Calculated properties

[GW (G0W0 from PBE)] AlGa2N4Sc [P-42m, no. 111], at p = 8 GPa: computed Eg (direct) = 4.343 eV